Calculated properties

PBEsol with a finer k-mesh on r2SCAN+rVV10 geometries predicts that a shorted parallel-plate capacitor made of (0001)-oriented WZ AlN and (111)-oriented, hafnium-terminated HfN electrodes (sharp-interface monodomain model, 8 cation planes, HfN (NaCl prototype, Fm-3m) strained to the film's in-plane cell) (remark: the same calculation in r2SCAN+rVV10 missed its lab check; includes any change in the interface's bonding) has a change in the electron barrier on polarization switching (pointing away from the electrode minus toward it) of -1.50 eV.